Simulation summary

PBE, for the best-conducting or the mean polarisation predicts that Lu2BC2 (I4/mmm, #139) (wavelength: 633, thickness: 10) has a lowest plasmon energy for the electric field along the most conductive direction or averaged over directions of 16.88 eV.
r²SCAN with independent particles and r²SCAN's gap predicts that NaBaPdH3 (P63/mmc, #194) has an ion-clamped dielectric constant within the independent-particle approximation (IPA) of 5.79 and a polarization-dependent absorption edge shift of 0.32 eV.
r²SCAN+rVV10 predicts that LiSrGaH6 (F-43m) has an E_f of -0.3 eV per atom.
r2SCAN meta-GGA predicts that PdO2 (Pa-3) has a net spin moment of 0.0 μB/atom.
r2SCAN meta-GGA gives Mg6SbPN2 (Fm-3m) a mean atomic volume of 15 Å³/atom.
r2SCAN meta-GGA gives Y3Ru4Zn2Sn5 (Immm, #71) a wavenumber of the lowest optical phonon at the Γ point of 63 cm-1 and a highest Γ-point phonon frequency without LO–TO splitting of 237 cm-1.
r²SCAN, for the best-conducting or the mean polarisation predicts that InZrS2 (P-3m1, #164) has a lowest plasmon energy for the electric field along the most conductive direction or averaged over directions of 1.94 eV.
r²SCAN+rVV10, from the optical spectrum predicts that CaAgI (P-3m1, #164) has a plasma frequency of the Drude term of 2.99 eV.